* InGaNAs (P3m1): PBE calculated density 5.769 g/cc, ⟨d<sub>NN</sub>⟩ 2.159 Å, lattice parameter a 3.807 Å, lattice constant c 6.270 Å, average N-site bond length (4 nearest neighbors) 2.205 Å